a-In-Ga-O (cation ratio In:Ga = 1:5), Ga atom (bonded to 5 O; 2.21 Å from the defect) at an O vacancy holding one H (charge +1; as H on metal; the missing O was bonded to 3 Ga; nearest metals Ga at 1.7 Å, Ga at 2.1 Å, Ga at 2.2 Å, Ga at 3.4 Å and Ga at 3.6 Å) | LAK on r²SCAN geometries (remark: such values missed their lab check; a learned potential made the glass; the structure isn't a minimum in HSE06) | ⁷¹Ga quadrupolar coupling constant C_Q -19.7 MHz
amorphous In-Ga-Zn oxide (In:Ga:Zn = 1:4:1), Ga atom (with a share of the trapped electrons; neighbours O at 1.86, 1.91 and 2.05 Å; nearest metal Zn at 2.39 Å; 3.89 Å from the defect) at an O vacancy holding one H (charge -1; as H on metal; the missing O was bonded to 1 In, 1 Ga and 2 Zn; nearest metals Zn at 1.9 Å, Zn at 2.0 Å, Ga at 2.2 Å, In at 2.2 Å and Ga at 3.4 Å) | HSE06 on r²SCAN geometries (remark: such values missed their lab check; a learned potential made the glass; metals trap two of the electrons, and in HSE06 such forms are almost never as stable as charge +1; includes a lasting rearrangement of the glass) | ⁷¹Ga quadrupolar coupling constant C_Q 26.0 MHz | electric-field-gradient (EFG) asymmetry η 0.82
amorphous form of Ga2O3, Ga atom (bonded to 5 O; 3.72 Å from the defect) at an O vacancy with one H 2.3 Å away (charge -1; as H on metal; the missing O was bonded to 3 Ga; the metals nearest to the vacant site are Ga at 1.0 Å, Ga at 1.7 Å, Ga at 3.0 Å, Ga at 3.5 Å and Ga at 3.6 Å) | DFT-r2SCAN (remark: such values missed their lab check; a learned potential made the glass; metals trap two of the electrons; includes a lasting rearrangement of the glass; the sign means little, as η is near 1) | ⁷¹Ga quadrupolar coupling constant C_Q -14.6 MHz | electric-field-gradient (EFG) asymmetry η 0.99
amorphous In-Ga oxide (In:Ga = 1:2), Ga atom (with a share of the trapped electrons; neighbours O at 1.92, 1.94 and 1.95 Å; nearest metal Ga at 2.68 Å; 1.64 Å from the defect) at an O vacancy (charge 0; the missing O was bonded to 3 Ga; nearest metals Ga at 1.5 Å, Ga at 1.6 Å, Ga at 2.6 Å, In at 3.1 Å and Ga at 3.4 Å) | LAK on r²SCAN geometries (remark: such values missed their lab check; a learned potential made the glass) | ⁷¹Ga quadrupolar coupling constant C_Q -24.1 MHz | electric-field-gradient (EFG) asymmetry η 0.72
a-Ga-Zn-O (cation ratio Ga:Zn = 2:1), Ga atom (bonded to 4 O; 3.60 Å from the defect) at interstitial H (charge +1; as a hydroxyl; nearest metals Ga at 2.3 Å, Zn at 2.6 Å, Zn at 2.6 Å, Ga at 3.1 Å and Zn at 3.1 Å) | HSE06 on r²SCAN geometries (remark: such values missed their lab check; a learned potential made the glass) | ⁷¹Ga quadrupolar coupling constant C_Q 22.5 MHz
a-Ga-Zn-O (cation ratio Ga:Zn = 5:1), Ga atom (bonded to 6 O; 2.61 Å from the defect) at interstitial H (charge -1; as H on metal; nearest metals Ga at 1.6 Å, Ga at 2.3 Å, Ga at 2.6 Å, Ga at 3.0 Å and Ga at 3.2 Å) | DFT-r2SCAN (remark: such values missed their lab check; a learned potential made the glass; usually not the lowest form at this charge) | ⁷¹Ga quadrupolar coupling constant C_Q 16.2 MHz | electric-field-gradient (EFG) asymmetry η 0.36
low-density a-InGaZnO4 (ρ = 5.53 g/cm³), Ga atom (bonded to 4 O; 3.97 Å from the defect) at interstitial H (charge +1; as a hydroxyl; nearest metals In at 2.5 Å, In at 2.6 Å, Ga at 2.9 Å, In at 3.2 Å and In at 3.5 Å) | HSE06 on r²SCAN geometries (remark: such values missed their lab check; a learned potential made the glass) | ⁷¹Ga quadrupolar coupling constant C_Q 15.4 MHz
a-In–Ga–Zn–O with cation ratio In:Ga:Zn = 1:2:1, Ga atom (bonded to 4 O at 1.84 to 1.93 Å), pristine structure from quench run 6 | DFT-r2SCAN (remark: such values missed their lab check; a learned potential made the glass) | ⁷¹Ga quadrupolar coupling constant C_Q 22.8 MHz | electric-field-gradient (EFG) asymmetry η 0.89